| crystal | space group | theory | mean atomic volume [Å^3/atom] |
|---|---|---|---|
| BiSb3Te6 | Pm | PET-MAD-S 1.6+D3(BJ) (machine-learned potential) | 33.4 |